Calculated properties

CH3OH coadsorbed with EtCp on Ru(0001) (EtCp preadsorbed at 1.3 nm⁻²), 1.59 nm² cell by rev-vdW-DF2 => shortest O–Ru bond length between adsorbate and surface 2.28 Å, d(C–H) in the adsorbate 1.10 Å, d(C–O) in the adsorbate 1.45 Å, d(O–H) in the adsorbate 0.98 Å